Simulation summary

Formula	Functional	Remark	Substitution energy of Ta for Si relative to bulk Ta and bulk Si [eV]	Impurity segregation energy, E(this site) − E(same site type 6.1 Å deep) [eV]
one Ta atom replacing one Si atom 1.5 Å under the Si-terminated (111) face of CoSi2	BEEF-vdW on rescaled rev-vdW-DF2 geometries	the same calculation in rev-vdW-DF2 missed its lab check on pure metals; the thin clean slab is slightly more stable with its upper planes slid	0.58	0.01